DFT results

r2SCAN+rVV10 predicts that RuO4 (space group C2/c) has a computed VBM–CBM gap of 2.58 eV.